Simulation summary

According to r²SCAN, Ag2Mn2GeS6 (C2/m) has a me* (DOS) of 1.3 m0, a 300 K effective density of conduction-band states NC of 3.6e+19 per cm³, a gap to the next-higher conduction band in the same spin channel of 0.34 eV, an effective mass of holes of 1.0 m0, a m*_DOS,h of 2.0 m0 and an effective DOS Nv (T = 300 K) of 7.2e+19 per cm³.
According to r²SCAN, Rb2K2V2O7 (C2/m) has a me* (DOS) of 4.4 m0, a 300 K effective density of conduction-band states NC of 2.3e+20 per cm³, an energy difference between the first and second conduction bands of 0.03 eV, an effective mass of holes of 7.8 m0, a m*_DOS,h of 7.4 m0 and an effective DOS Nv (T = 300 K) of 5.1e+20 per cm³.
According to r2SCAN+U, LiMnBO3 (P-6) has a me* (DOS) of 0.53 m0, a 300 K effective density of conduction-band states NC of 9.8e+18 per cm³, a gap to the next-higher conduction band in the same spin channel of 1.10 eV, an effective mass of holes of 4.2 m0, a m*_DOS,h of 8.7 m0 and an effective DOS Nv (T = 300 K) of 6.5e+20 per cm³.
At the r²SCAN level, CaIr4In2Ge4 (I-42m) shows a me* (DOS) of 2.8 m0, a 300 K effective density of conduction-band states NC of 1.2e+20 per cm³, an energy difference between the first and second conduction bands of 0.00 eV, an effective mass of holes of 0.32 m0, a m*_DOS,h of 0.52 m0 and an effective DOS Nv (T = 300 K) of 9.5e+18 per cm³.
At the r2SCAN+rVV10 level, Cs2KTaPo4 (I-42m) shows a me* (DOS) of 0.84 m0, a 300 K effective density of conduction-band states NC of 1.9e+19 per cm³, an energy difference between the first and second conduction bands of 0.06 eV, an effective mass of holes of 0.85 m0, a m*_DOS,h of 1.4 m0 and an effective DOS Nv (T = 300 K) of 4.2e+19 per cm³.
According to r²SCAN, Cs3MnO3 (P-1) has a me* (DOS) of 2.7 m0, a 300 K effective density of conduction-band states NC of 1.1e+20 per cm³, a gap to the next-higher conduction band in the same spin channel of 0.09 eV, an effective mass of holes of 17 m0, a m*_DOS,h of 12 m0 and an effective DOS Nv (T = 300 K) of 1e+21 per cm³.
At the r²SCAN level, Li4CdGe2S7 (Cc) shows a me* (DOS) of 0.67 m0, a 300 K effective density of conduction-band states NC of 1.4e+19 per cm³, an energy difference between the first and second conduction bands of 0.11 eV, an effective mass of holes of 1.8 m0, a m*_DOS,h of 2.3 m0 and an effective DOS Nv (T = 300 K) of 8.5e+19 per cm³.
At the r²SCAN level, Ba2Yb(BO3)2Cl (P2_1/m) shows a me* (DOS) of 9.0 m0, a 300 K effective density of conduction-band states NC of 6.7e+20 per cm³, a gap to the next-higher conduction band in the same spin channel of 0.00 eV, an absolute energy difference between the majority- and minority-spin conduction band edges of 3.67 eV, an effective mass of holes of 6.3 m0 and a m*_DOS,h of 4.1 m0.
At the r²SCAN level, K5Eu2Si4O13F (P2_1/m) shows a me* (DOS) of 8.7 m0, a 300 K effective density of conduction-band states NC of 6.5e+20 per cm³, a gap to the next-higher conduction band in the same spin channel of 0.00 eV, an absolute energy difference between the majority- and minority-spin conduction band edges of 3.78 eV, an effective mass of holes of 35 m0 and a m*_DOS,h of 8.2 m0.
According to r2SCAN+rVV10, Cs2RbKBr4 (P2/m) has a me* (DOS) of 0.38 m0, a 300 K effective density of conduction-band states NC of 5.9e+18 per cm³, an energy difference between the first and second conduction bands of 0.60 eV, an effective mass of holes of 3.5 m0, a m*_DOS,h of 6.9 m0 and an effective DOS Nv (T = 300 K) of 4.5e+20 per cm³.
At the r2SCAN+U+rVV10 level, RbCaFe2Br8 (P-1) shows a me* (DOS) of 15 m0, a 300 K effective density of conduction-band states NC of 1.4e+21 per cm³, a gap to the next-higher conduction band in the same spin channel of 0.00 eV, an effective mass of holes of 33 m0, a m*_DOS,h of 8.3 m0 and an effective DOS Nv (T = 300 K) of 6e+20 per cm³.
At the r²SCAN level, ZrIrBi (F-43m) shows a me* (DOS) of 0.093 m0, a 300 K effective density of conduction-band states NC of 7.1e+17 per cm³, an energy difference between the first and second conduction bands of 2.38 eV, an effective mass of holes of 0.55 m0, a m*_DOS,h of 1.8 m0 and an effective DOS Nv (T = 300 K) of 5.8e+19 per cm³.